DFT results

formula; symmetry; case; theory; result
Hf2ZrW3N6; P3; -; MACE-MPA-0 (machine-learned potential); heat of formation -0.79 eV per atom
SrBe3O4; P-62c; neutral O vacancy (5-fold site), 48-atom cell; DFT (LDA); "calculated widest DOS gap near the Fermi level EF 2.579 eV; calculated energy of the lowest unoccupied state relative to the highest occupied state 1.645 eV"